First-principles data

We ran r²SCAN+rVV10//rev-vdW-DF2 on Sc(MeCp) adsorbed on Al/Sc-terminated Al3Sc(111) (remark: the same calculation in rev-vdW-DF2 missed its lab check) and found that its formation energy (against Sc(s), CH4(g) and H2(g)) is 4.53 eV.
We ran r²SCAN+rVV10//rev-vdW-DF2 on HCO adsorbed on Al-terminated RuAl(100) (remark: the same calculation in rev-vdW-DF2 missed its lab check) and found that its formation energy (against CH4(g), H2O(g) and H2(g)) is 1.60 eV.